tetragonal BaMnRuP2 (100) [I-4m2], 5.8 Å film by rMS-RPBEl → density of states within about 0.2 eV of the Fermi level 0.611 states/eV per atom, spin polarisation near the Fermi level -34.09 %, largest spin moment on one atom 3.304 μB
hexagonal Sr4Pd5Zn3 [P-6m2], In(Zn) (site 2 of 2), 1 in 9 by r2SCAN → density of states within about 0.4 eV of the Fermi level 0.385 states/eV per atom